First-principles data

* CaYSeS(11-20) surface (R3m), 7.9 Å film: r²SCAN computed band gap 0.0 eV
* MgAg2TeSe4 (Imma): GGA-PBEsol computed band gap 0.0 eV
* LaCrCl3F3 (Fmm2): PBEsol+U computed band gap 2.2 eV
* Y2FeC2(010) surface (C2/m), 10.0 Å film: HSE06 computed band gap 0.0 eV
* LaY2ScO6(010) surface (Cm), 5.6 Å film: vdW-DF-C09 computed band gap 3.0 eV
* MnFe3Co, (010)-oriented film, about 8 Å thick (on the ordered crystal's own axes), with Pt for the outermost Mn: HSE06 computed band gap 0.0 eV
* Cs4IrS4 (C2/m): HSEsol (remark: not the ground state) computed band gap 0.8 eV
* Rb2AgNbS4(010) surface (Fddd), 16.9 Å film: r²SCAN computed band gap 1.8 eV
* HgSe (Pnma): r2SCAN+D3(BJ) computed band gap 0.4 eV [measured: HgSe (F-43m): band gap = 0.0 eV (zero-gap material)]
* NaInP (P-1): GGA-PBEsol computed band gap 0.5 eV
* CsO3 (P21/c), (010) surface, 9.0 Å film: GGA-PBEsol (remark: doubtful: the cell's symmetry or starting geometry may have kept it from a lower structure) computed band gap 0.0 eV
* CaOCl (C2/m): HSE06+D3 computed band gap 5.2 eV